With LAK on r²SCAN geometries, we obtain for an O atom (neighbours In at 2.08 Å (which has 5 O), In at 2.09 Å (5 O), In at 2.24 Å (6 O); 2.63 Å from the defect) at an O vacancy (charge +2; the missing O was bonded to 2 In and 1 Ga; nearest metals Ga at 2.1 Å, In at 2.3 Å, In at 2.4 Å, In at 3.4 Å and In at 3.6 Å) in amorphous In-Ga mixed oxide with a molar In-to-Ga ratio of 2:1 (remark: such values missed their lab check; a learned potential made the glass) a quadrupole coupling C_Q of ¹⁷O of 4.55 MHz and a field-gradient asymmetry η of 0.71.
With DFT-r2SCAN, we obtain for an O atom (bonded to 1 Ga and 3 Zn; 2.77 Å from the defect) at interstitial H (charge -1; as H on metal; nearest metals Zn at 1.7 Å, Zn at 1.8 Å, Zn at 2.3 Å, Zn at 2.4 Å and Zn at 2.7 Å) in amorphous Ga-Zn mixed oxide with a molar Ga-to-Zn ratio of 1:1 (remark: such values missed their lab check; a learned potential made the glass; usually not the lowest form at this charge; includes a lasting rearrangement of the glass) a quadrupole coupling C_Q of ¹⁷O of 3.50 MHz and a field-gradient asymmetry η of 0.50.